Simulation summary

Ba6CaMg, (100)-cut slab, about 10 Å thick ({110} on the underlying tetragonal axes), with Y for the outermost Ca by r²SCAN => work function 2.39 eV
W4ReS9Te [Cm] by HSE06+D3(BJ) (remark: doubtful) => computed band gap 0.28 eV
Ca6NbO8 [Fm-3m], neutral oxygen vacancy defect (5-fold site), 30-atom cell by r²SCAN => density of states within about 0.4 eV of the Fermi level 0.384 states/eV per atom
Mo5Ag (110) [C2/m], 7.7 Å film by PBEsol => surface energy 2.81 J/m2